Simulation summary

Within transition-state theory on optB88-vdW//r2SCAN+rVV10 (no better than guessing on published processes), the initial uptake of tricarbonyl(trimethylenemethane)ruthenium with no inhibitor on TiN(111), with a full layer of F in the places of the next N versus amorphous SiO2 with 4.1 OH per nm² (precursor partial pressure 10 Pa) (remark: r2SCAN+rVV10 missed its lab check on sticking probabilities; first steps on ideal surfaces, not a film's selectivity; one patch of a glass that a learned potential made; the limits are for a further step that takes 1 s or no time; the reference surface relaxed to a lower form; the slab has a lower form; this approach missed its lab check on selectivity; uptake on F-covered TiN may be too high) is found to have a lower limit of log10 of the uptake rate on F-covered TiN over that on SiO2 (250 °C) of -11.2, a lower limit of log10 of the uptake rate on F-covered TiN over that on SiO2 (350 °C) of -9.0, a upper limit of log10 of the uptake rate on F-covered TiN over that on SiO2 (250 °C) of -9.0 and a upper limit of log10 of the uptake rate on F-covered TiN over that on SiO2 (350 °C) of -5.1.